Simulation summary

When a neutral barium vacancy (V(Ba)) in Bi₂SnBa₂ (P4/mbm, No. 127) (30-atom cell) is calculated with rev-vdW-DF2, the near-Fermi-level density of states (DOS, window half-width ≈ 0.4 eV) is 0.475 states/eV per atom.
When hafnium replacing zirconium (Hf(Zr)) (17-fold site) in Ga₃Zr₅O (P6₃/mcm, No. 193) (1 in 20) is calculated with DFT-r2SCAN, the near-Fermi-level density of states (DOS, window half-width ≈ 0.4 eV) is 0.545 states/eV per atom.